crystal  space group  theory  volume [A^3/atom]
Al5P2AsN2  I-4m2  vdW-DF3-opt1  16